Compound & System & Theory & Remark & Mean energy of the Sc d level in the conduction band (above the valence band edge) [eV] & Bottom of the Sc d level in the conduction band (above the valence band edge) [eV] & Top of the Sc d level in the conduction band (above the valence band edge) [eV] & Filling of the Sc d level in the conduction band [%] & Share on Sc of the Sc d level in the conduction band [%] \\
\hline
Sc-substituted GaN (P63mc, Ga-site dopant fraction 2.78%, dopant concentration 1.2×10²¹ cm⁻³) & periodic neutral impurities, r2SCAN lattice of the undoped host, spin-orbit coupling neglected & HSE06 on r2SCAN geometries & not checked against measurements & 5.85 & 5.61 & 6.08 & 0.0 & 53 \\